Simulation summary

HSE06 gives the C_O–V_O center in ferroelectric orthorhombic hafnium oxide (charge +1, spin 1/2, on the O site with 4 Hf at a mean 2.18 Å and the O site with 4 Hf at a mean 2.18 Å, about C1 symmetry, nucleus: O with 3 Hf at 2.03 to 2.13 Å, 2.78 Å from the atom with the most spin) (remark: this charge is never the stable one; the electron may be partly the host's own) a ¹⁷O principal hyperfine coupling constant (smallest in magnitude) of -6.25 MHz, a ¹⁷O principal hyperfine coupling constant (middle by magnitude) of -6.40 MHz, a principal component of A(¹⁷O) with the largest absolute value of -25.9 MHz and a core-polarization contribution to the ¹⁷O isotropic hyperfine coupling constant of 5.20 MHz.

HSE06 predicts that the Ca_Al–Si_Al center in sapphire (alumina) (charge +2, spin 1, about C1 symmetry, nucleus: O with 3 Al at 1.86 to 1.94 Å, 1 O at 2.13 Å and 1 Ca at 2.14 Å, 5.82 Å from the atom with the most spin) has a ¹⁷O principal hyperfine coupling constant (smallest in magnitude) of 1.80 MHz, a ¹⁷O principal hyperfine coupling constant (middle by magnitude) of 1.98 MHz, a principal component of A(¹⁷O) with the largest absolute value of -106 MHz and a core-polarization contribution to the ¹⁷O isotropic hyperfine coupling constant of 29.9 MHz.